free-standing ZrO2 slab (parent phase: antipolar orthorhombic Pbca, orientation: (001), cation layers: 6), indexed on a 10.1 × 5.3 × 5.1 Å cell, bare, doped with 1 Al for Zr and 1 interstitial H per 53 Å² cell, dopants in the outermost cation layer; one-shot HSE06 on r2SCAN+rVV10 orbitals and geometries (remark: not checked against measurements); solution energy (taking up corundum and H2O and giving off monoclinic ZrO2) -0.715 eV per Al